1. α-quartz SiO2(10-10) with 7.6 vicinal silanols per nm², etch step (*O)3Si(OH) + HF(g) → (*O)2SiF(OH) + *OH (HF breaking the Si-O back bond), 1.31 nm² cell: transition-state theory on rev-vdW-DF2//r2SCAN+rVV10 (remark: r2SCAN+rVV10 missed its lab check on barriers) log10 of the rate of crossing the barrier in s⁻¹ (from the gas at 1 Torr, per free site, 25 °C) -20.0, log10 of the rate of crossing the barrier in s⁻¹ (from the gas at 1 Torr, per free site, 250 °C) -10.5, log10 of the rate of crossing the barrier in s⁻¹ (from the gas at 1 Torr, per free site, 600 °C) -5.4, log10 of the rate constant of crossing the barrier in s⁻¹ (from the adsorbed state, 25 °C) -19.7, log10 of the rate constant of crossing the barrier in s⁻¹ (from the adsorbed state, 250 °C) -6.0, log10 of the rate constant of crossing the barrier in s⁻¹ (from the adsorbed state, 600 °C) 1.3